DFT results

InAl4As3Sb2 [Imm2], (100) surface, 8.4 Å film by HSE -> conduction band minimum below the vacuum level 3.92 eV
tetragonal Rb2PdH4 [P4_2/mnm], (100) face, 11.6 Å thick film by r²SCAN -> conduction band minimum below the vacuum level 1.33 eV